First-principles data

| Formula | Space group | Case | Functional | Result |
|---|---|---|---|---|
| Ti2Si3C5 | Imm2 | neutral C vacancy (VC) (next to 1 Si and 3 Ti), periodic cell with 50 atoms | r2SCAN+rVV10 | theoretical widest gap near the Fermi level 0.865 eV; theoretical gap between filled and empty levels 0.000 eV |
| KNa2Au3AsP | R3m | - | DFT-PBEsol | transverse speed of sound in a polycrystal 1.474 km/s; elastic Debye temperature 172.6 K |